Calculated properties

1. Cd7Se5Te2 [I-4m2, no. 119]: DFT-r2SCAN calculated widest gap near the Fermi level 0.876 eV, calculated gap between filled and empty levels 0.876 eV